{"compound": "BaSrIrNiO6", "space_group": "F-43m", "method": "vdW-DF-C09", "atomic volume [Å³ per atom]": 12.4}